Relaxed structures from a DFT study of Cd on B's site at the B core of the 30° Shockley partial in BAs (F-43m)

They can include metastable forms and reference structures, such as a clean host or a free molecule. Learned potentials proposed many of the starting structures, and made any amorphous part.

The defect in the dipole's cell (As288B287Cd, net moment 1 μB), relaxed in r2SCAN:
576
Lattice="18.0959 -16.6167 0.8433 17.1672 16.6167 -0.6945 0 0 13.5337" pbc="T T T"
As 10.555 7.953 -0.278
B 12.539 8.616 -0.167
B 24.258 8.639 -0.207
B 14.579 3.102 -0.062
As 14.53 5.173 -0.119
As 20.398 5.176 -0.094
B 16.486 5.862 -0.095
B 22.336 5.875 -0.136
As 16.469 7.934 -0.107
As 22.319 7.936 -0.145
B 18.425 8.622 -0.1
As 12.564 10.696 -0.14
As 18.433 10.694 -0.075
B 14.542 11.397 -0.081
B 20.384 11.382 -0.093
As 18.507 2.412 -0.023
B 20.442 3.109 -0.048
As 14.646 13.477 0.025
As 20.413 13.453 -0.036
B 16.597 14.17 0.035
B 12.799 0.333 0.074
B 18.588 0.341 0.063
B 22.61 -2.408 0.227
As 10.906 -0.386 0.15
B 10.939 -2.47 0.256
B 9.052 -5.301 0.405
As 9.055 -3.281 0.399
As 26.695 -3.015 0.386
As 7.092 -5.936 0.502
B 26.683 -5.125 0.455
B 5.184 -2.474 0.611
As 5.232 -0.371 0.745
B 28.737 -2.359 0.826
B 3.351 0.353 0.833
As 34.795 -0.35 0.988
B 32.882 0.367 1.041
As 3.55 2.437 1.011
B 5.554 3.113 1.083
As 28.874 -0.273 1.189
As 5.596 5.192 1.154
B 29.115 3.218 1.329
As 29.136 5.257 1.345
B 7.582 5.857 1.314
B 9.568 8.663 1.379
As 9.649 2.365 1.496
As 27.185 2.532 1.495
As 11.566 5.169 1.488
As 23.32 5.194 1.544
B 25.248 5.92 1.453
As 13.525 7.932 1.538
As 25.237 7.965 1.458
As 21.431 2.421 1.645
B 11.608 3.09 1.559
B 23.356 3.127 1.585
As 17.472 5.171 1.606
B 13.534 5.856 1.555
B 19.418 5.862 1.598
As 19.4 7.929 1.587
B 15.49 8.624 1.582
B 21.346 8.619 1.559
As 15.507 10.7 1.612
As 21.347 10.681 1.578
B 17.471 11.391 1.63
As 8.097 -0.563 1.749
As 25.401 -0.293 1.748
B 21.524 0.35 1.726
As 15.575 2.407 1.656
B 17.519 3.102 1.656
As 17.532 13.466 1.705
B 19.481 14.162 1.69
As 13.745 -0.362 1.8
As 19.592 -0.349 1.758
B 9.906 0.314 1.808
B 15.675 0.339 1.766
As 15.805 -14.159 1.872
B 17.761 -13.467 1.855
As 17.802 -11.396 1.913
B 19.763 -10.709 1.926
As 19.778 -8.635 1.949
B 15.864 -7.94 1.949
As 15.845 -5.874 1.935
B 17.789 -5.183 1.921
As 17.738 -3.113 1.872
As 23.658 -3.091 1.949
B 13.833 -2.432 1.884
B 19.676 -2.42 1.868
B 13.916 -10.688 1.97
As 13.918 -8.629 1.984
B 21.742 -7.948 1.987
As 21.732 -5.87 1.966
B 11.943 -5.209 1.993
B 23.695 -5.171 2.023
As 11.911 -3.143 1.95
B 25.62 -2.357 1.993
As 25.695 -8.659 2.13
B 10.021 -7.976 2.086
As 10.014 -5.928 2.09
B 8.074 -2.569 2.081
As 27.679 -5.852 2.192
B 6.122 -5.254 2.217
B 27.171 0.575 2.185
As 6.137 -3.202 2.253
B 29.669 -5.194 2.37
B 6.352 0.318 2.413
As 29.722 -3.107 2.488
B 31.732 -2.433 2.541
As 2.396 -0.36 2.511
B 0.48 0.354 2.563
As 31.916 -0.345 2.714
B 30.037 0.36 2.808
As 6.557 2.386 2.767
As 30.085 2.465 2.951
B 8.579 3.029 3.09
B 26.207 3.289 3.147
As 8.579 5.138 3.051
As 26.205 5.294 3.14
B 10.556 5.851 3.143
B 28.164 5.934 3.052
As 10.555 7.949 3.106
B 22.342 5.873 3.247
As 22.322 7.935 3.238
B 12.533 8.627 3.208
B 24.265 8.629 3.177
As 12.55 10.715 3.231
As 12.62 2.399 3.3
As 24.325 2.458 3.28
B 14.575 3.093 3.322
B 20.448 3.108 3.334
As 14.53 5.161 3.262
As 20.402 5.176 3.289
B 16.485 5.858 3.288
As 16.472 7.93 3.275
B 18.427 8.621 3.282
As 18.44 10.692 3.307
B 14.528 11.398 3.302
B 20.393 11.384 3.288
As 20.439 13.457 3.344
B 18.607 0.343 3.441
B 24.36 0.366 3.388
As 18.512 2.413 3.359
As 14.582 13.476 3.385
B 16.558 14.169 3.405
As 18.71 -14.172 3.534
B 16.747 -2.423 3.548
As 16.675 -0.352 3.463
As 22.472 -0.337 3.453
B 12.74 0.331 3.478
B 14.854 -13.456 3.59
B 20.684 -13.475 3.554
As 14.882 -11.389 3.64
As 20.735 -11.402 3.618
B 16.832 -10.703 3.616
As 16.84 -8.633 3.636
B 18.794 -7.945 3.636
As 18.777 -5.874 3.62
B 14.863 -5.188 3.626
B 20.731 -5.185 3.637
As 14.817 -3.121 3.578
As 20.683 -3.113 3.578
B 10.925 -2.458 3.644
B 22.633 -2.407 3.596
As 10.809 -0.394 3.555
B 22.711 -10.722 3.677
As 22.731 -8.639 3.695
B 12.941 -7.946 3.687
As 12.927 -5.887 3.674
As 24.709 -5.854 3.748
As 11 -8.642 3.755
B 24.705 -7.951 3.787
B 9.027 -5.236 3.795
B 26.687 -5.138 3.835
As 9.016 -3.17 3.792
As 26.7 -3.032 3.779
As 7.09 -5.932 3.887
B 5.221 -2.478 3.992
B 27.227 0.567 4.009
B 28.736 -2.389 4.14
As 5.349 -0.391 4.103
B 3.423 0.344 4.188
As 34.759 -0.353 4.391
As 28.985 -0.318 4.44
B 32.836 0.355 4.449
As 3.564 2.43 4.386
B 5.561 3.105 4.455
As 5.599 5.187 4.532
As 27.212 2.516 4.727
B 29.133 3.197 4.664
As 29.143 5.243 4.709
B 7.583 5.852 4.695
B 9.565 8.657 4.763
As 9.622 2.353 4.885
B 11.595 3.079 4.944
As 11.56 5.159 4.872
As 23.317 5.195 4.935
B 13.534 5.843 4.928
B 25.248 5.916 4.862
As 13.528 7.913 4.903
As 25.238 7.963 4.859
B 21.344 8.617 4.942
As 25.518 -0.281 5.011
As 15.578 2.409 5.038
As 21.426 2.421 5.035
B 17.52 3.103 5.038
B 23.352 3.129 4.975
As 17.472 5.171 4.99
B 19.418 5.862 4.98
As 19.399 7.928 4.97
B 15.49 8.617 4.959
As 15.51 10.693 4.985
As 21.344 10.678 4.964
B 17.473 11.388 5.005
B 15.685 0.34 5.136
B 21.506 0.35 5.131
As 17.532 13.463 5.064
B 19.485 14.16 5.055
B 17.75 -13.471 5.243
As 17.733 -3.115 5.248
B 19.669 -2.422 5.24
As 13.762 -0.361 5.165
As 19.581 -0.35 5.157
B 9.797 0.3 5.245
As 15.79 -14.17 5.26
As 17.796 -11.399 5.298
B 13.916 -10.692 5.348
B 19.759 -10.71 5.311
As 19.776 -8.635 5.332
B 15.862 -7.943 5.332
As 15.843 -5.876 5.318
As 21.732 -5.868 5.347
B 17.786 -5.185 5.302
As 11.914 -3.143 5.327
As 23.663 -3.083 5.326
B 13.836 -2.432 5.263
As 13.918 -8.632 5.366
B 21.741 -7.948 5.37
B 11.945 -5.209 5.372
B 23.698 -5.168 5.402
B 25.636 -2.348 5.365
As 25.693 -8.664 5.513
B 10.02 -7.976 5.458
As 10.015 -5.93 5.454
As 27.672 -5.858 5.577
B 6.116 -5.259 5.605
B 8.048 -2.563 5.551
As 6.123 -3.21 5.655
B 29.66 -5.2 5.753
As 29.695 -3.107 5.822
B 31.702 -2.434 5.926
As 8.038 -0.559 5.914
As 2.423 -0.362 5.867
B 6.237 0.334 5.854
B 0.506 0.351 5.924
As 31.809 -0.342 6.127
B 29.855 0.38 6.23
As 6.531 2.396 6.162
As 30.031 2.465 6.335
As 8.572 5.135 6.437
B 28.17 5.916 6.426
B 8.567 3.031 6.478
B 26.267 3.114 6.52
As 26.24 5.2 6.516
B 10.552 5.845 6.526
As 10.554 7.938 6.486
As 14.53 5.172 6.648
B 22.335 5.875 6.631
As 22.318 7.936 6.622
B 12.544 8.591 6.567
B 24.257 8.64 6.558
As 12.568 10.651 6.578
B 24.504 0.38 6.741
As 12.629 2.402 6.681
As 18.506 2.412 6.744
As 24.343 2.439 6.655
B 14.579 3.102 6.706
B 20.441 3.109 6.718
As 20.397 5.176 6.673
B 16.485 5.862 6.672
As 16.469 7.933 6.659
B 18.424 8.622 6.666
As 18.432 10.693 6.691
B 14.536 11.384 6.673
B 20.384 11.381 6.673
As 14.624 13.466 6.735
As 20.412 13.453 6.73
As 22.545 -0.339 6.812
B 12.798 0.333 6.842
B 18.588 0.341 6.829
B 16.585 14.163 6.764
As 18.717 -14.175 6.911
B 20.69 -13.479 6.931
As 20.662 -3.111 6.944
B 16.748 -2.424 6.932
As 10.905 -0.386 6.918
As 16.659 -0.353 6.851
B 14.826 -13.47 6.975
As 14.87 -11.399 7.023
As 20.736 -11.407 6.998
B 16.824 -10.709 6.999
As 16.836 -8.638 7.018
B 18.789 -7.949 7.018
As 18.773 -5.877 7.001
B 14.86 -5.189 7.01
B 20.724 -5.186 7.015
As 14.815 -3.121 6.962
B 10.939 -2.47 7.024
B 22.596 -2.413 6.951
B 22.711 -10.729 7.057
As 10.995 -8.646 7.134
As 22.728 -8.645 7.076
B 12.938 -7.951 7.069
As 12.922 -5.888 7.058
As 24.698 -5.859 7.13
B 24.701 -7.957 7.169
B 9.051 -5.3 7.173
B 26.672 -5.139 7.215
As 9.055 -3.281 7.168
As 26.666 -3.026 7.165
As 7.091 -5.935 7.268
B 5.184 -2.474 7.379
B 28.718 -2.391 7.504
As 5.232 -0.372 7.512
B 3.349 0.351 7.599
As 34.783 -0.358 7.745
B 32.863 0.351 7.802
As 3.548 2.433 7.777
B 5.552 3.109 7.849
As 5.592 5.186 7.921
As 28.865 -0.311 7.969
B 29.11 3.195 8.071
As 29.134 5.242 8.098
B 7.578 5.85 8.079
B 9.563 8.654 8.141
B 25.247 5.92 8.211
As 25.237 7.965 8.22
As 9.649 2.365 8.263
As 27.179 2.515 8.266
B 11.608 3.091 8.327
B 23.355 3.129 8.349
As 11.565 5.169 8.256
As 23.319 5.195 8.309
B 13.532 5.86 8.32
As 13.522 7.936 8.298
B 15.487 8.625 8.347
B 21.345 8.62 8.326
As 21.345 10.682 8.345
As 15.575 2.41 8.424
As 21.431 2.421 8.41
B 17.519 3.103 8.423
As 17.471 5.172 8.374
B 19.417 5.863 8.365
As 19.398 7.93 8.354
As 15.503 10.701 8.373
B 17.466 11.391 8.393
B 19.468 14.161 8.449
As 8.096 -0.564 8.516
As 19.593 -0.349 8.522
As 25.383 -0.301 8.52
B 15.675 0.34 8.534
B 21.525 0.35 8.49
As 17.513 13.465 8.457
As 15.797 -14.172 8.632
B 17.753 -13.474 8.619
As 17.74 -3.115 8.634
B 19.68 -2.421 8.625
As 13.746 -0.361 8.568
B 9.905 0.314 8.576
As 17.796 -11.403 8.678
B 13.912 -10.695 8.733
B 19.757 -10.716 8.692
As 13.917 -8.634 8.748
As 19.77 -8.643 8.713
B 15.862 -7.944 8.715
As 15.845 -5.877 8.7
As 21.714 -5.883 8.727
B 17.789 -5.185 8.685
As 11.912 -3.142 8.718
As 23.57 -3.104 8.668
B 13.835 -2.432 8.652
B 25.479 -2.384 8.698
B 21.731 -7.96 8.751
B 11.944 -5.209 8.76
B 23.668 -5.188 8.779
B 8.072 -2.569 8.849
As 25.687 -8.67 8.896
B 10.021 -7.977 8.85
As 10.015 -5.929 8.856
As 27.669 -5.866 8.948
B 6.121 -5.254 8.984
As 29.846 -3.257 9.001
As 6.134 -3.202 9.021
B 27.168 0.557 8.973
B 29.697 -5.277 9.075
B 6.351 0.317 9.181
B 31.763 -2.459 9.264
As 2.391 -0.361 9.274
B 0.473 0.348 9.324
As 31.909 -0.362 9.48
As 6.557 2.386 9.535
B 30.049 0.384 9.575
As 30.094 2.49 9.7
As 8.579 5.139 9.819
B 28.165 5.929 9.811
B 8.579 3.03 9.858
B 26.198 3.304 9.904
As 26.202 5.303 9.899
B 10.555 5.855 9.911
As 10.554 7.955 9.873
B 24.265 8.628 9.942
As 24.32 2.462 10.045
As 14.527 5.171 10.033
B 22.343 5.873 10.013
As 16.468 7.934 10.043
As 22.322 7.935 10.005
B 12.533 8.635 9.977
B 18.424 8.624 10.05
As 12.555 10.721 9.994
As 12.62 2.401 10.068
As 18.513 2.412 10.126
B 14.574 3.1 10.092
B 20.449 3.107 10.101
As 20.403 5.175 10.056
B 16.483 5.862 10.056
As 18.435 10.696 10.074
B 14.532 11.398 10.069
B 20.389 11.385 10.056
As 14.582 13.475 10.149
As 20.427 13.457 10.11
As 16.677 -0.352 10.23
As 22.468 -0.335 10.22
B 12.74 0.333 10.246
B 18.609 0.342 10.208
B 24.355 0.373 10.158
B 16.553 14.167 10.17
As 18.703 -14.178 10.299
B 20.677 -13.482 10.32
As 14.822 -3.121 10.345
As 20.671 -3.113 10.345
B 16.755 -2.423 10.315
As 10.809 -0.393 10.323
B 14.861 -13.448 10.351
As 14.885 -11.384 10.405
As 20.727 -11.412 10.384
B 16.833 -10.701 10.382
B 22.699 -10.737 10.443
As 16.84 -8.632 10.402
B 18.792 -7.946 10.403
As 12.929 -5.887 10.44
As 18.775 -5.875 10.387
B 14.865 -5.189 10.393
B 20.727 -5.187 10.404
As 26.331 -3.141 10.429
B 10.926 -2.458 10.411
B 22.61 -2.407 10.358
As 22.712 -8.662 10.461
As 11.002 -8.645 10.517
B 12.942 -7.947 10.452
As 24.661 -5.911 10.509
B 24.675 -7.988 10.553
B 9.027 -5.237 10.561
B 26.604 -5.193 10.571
As 9.016 -3.171 10.559
As 7.09 -5.932 10.653
B 5.212 -2.478 10.759
B 27.225 0.619 10.801
Cd 28.584 -2.394 10.901
As 5.347 -0.391 10.87
B 3.42 0.342 10.953
As 34.761 -0.354 11.158
B 32.842 0.353 11.215
As 3.562 2.429 11.152
B 5.56 3.105 11.222
As 29.042 -0.038 11.313
As 5.598 5.187 11.299
B 29.135 3.212 11.436
As 27.19 2.566 11.5
As 29.145 5.254 11.476
B 7.583 5.854 11.463
B 9.566 8.675 11.527
As 11.559 5.165 11.64
B 25.247 5.919 11.628
As 25.237 7.965 11.625
As 9.622 2.356 11.653
B 11.595 3.083 11.712
B 23.351 3.13 11.742
As 23.318 5.196 11.702
B 13.529 5.858 11.703
B 19.418 5.863 11.747
As 13.521 7.936 11.685
As 19.398 7.93 11.737
B 15.488 8.624 11.731
B 21.343 8.618 11.709
As 21.342 10.679 11.73
As 25.512 -0.278 11.779
As 15.578 2.41 11.804
As 21.427 2.421 11.804
B 17.521 3.103 11.805
As 17.472 5.172 11.756
As 15.507 10.7 11.757
B 17.47 11.391 11.777
As 17.52 13.466 11.841
B 19.476 14.162 11.827
As 13.763 -0.361 11.932
As 19.582 -0.349 11.926
B 15.686 0.34 11.903
B 21.506 0.349 11.901
As 15.788 -14.165 12.026
B 17.749 -13.471 12.009
As 17.739 -3.114 12.022
B 13.838 -2.432 12.029
B 19.678 -2.421 12.019
B 9.798 0.302 12.013
As 17.796 -11.398 12.065
B 13.92 -10.686 12.114
B 19.758 -10.711 12.078
As 13.92 -8.627 12.132
As 19.773 -8.636 12.1
B 21.736 -7.952 12.138
B 15.865 -7.94 12.099
As 15.846 -5.874 12.086
As 21.726 -5.871 12.118
B 11.946 -5.21 12.138
B 17.79 -5.184 12.071
As 11.916 -3.143 12.093
As 23.613 -3.08 12.118
B 25.554 -2.354 12.117
B 10.022 -7.978 12.223
As 10.017 -5.931 12.22
B 23.689 -5.171 12.171
As 25.691 -8.662 12.279
As 27.666 -5.831 12.336
B 8.046 -2.563 12.316
B 6.116 -5.26 12.372
As 6.12 -3.211 12.42
B 29.682 -5.199 12.539
As 2.424 -0.361 12.635
B 6.237 0.335 12.621
B 31.787 -2.421 12.749
As 8.037 -0.559 12.678
B 0.509 0.352 12.692
As 29.887 -3.143 12.849
As 31.834 -0.318 12.911
As 6.531 2.398 12.929
B 29.912 0.491 13.049
As 30.056 2.541 13.136
B 8.569 3.035 13.245
As 8.574 5.14 13.205
B 28.171 5.919 13.198
B 26.259 3.136 13.293
As 26.236 5.214 13.288
B 10.553 5.854 13.294
As 12.629 2.403 13.447
As 24.343 2.441 13.424
B 24.505 0.377 13.505
As 16.659 -0.354 13.617
As 22.546 -0.337 13.586
As 18.718 -14.173 13.678
B 20.69 -13.477 13.698
B 14.846 -13.439 13.749
As 14.816 -3.12 13.73
As 20.672 -3.108 13.738
B 16.749 -2.424 13.701
As 14.883 -11.377 13.792
As 20.738 -11.404 13.765
B 16.833 -10.697 13.767
B 22.713 -10.725 13.825
As 16.842 -8.629 13.787
As 22.731 -8.64 13.844
B 12.939 -7.949 13.837
B 18.794 -7.943 13.788
As 12.922 -5.887 13.825
As 18.778 -5.872 13.772
B 14.861 -5.188 13.777
B 20.731 -5.182 13.79
As 10.996 -8.644 13.903
B 24.705 -7.949 13.937
As 24.706 -5.85 13.899
